Simulation summary

Crystal	Space group	Functional	Transverse speed of sound in a polycrystal [km/s]	Elastic Debye temperature [K]
Cd6SeS5	No. 8	PET-OMAD-S+D3(BJ) (machine-learned potential)	1.696	196.5
ordered AlP0.25Sb0.25As0.5	No. 82	GFN1-xTB (tight binding)	2.690	318.7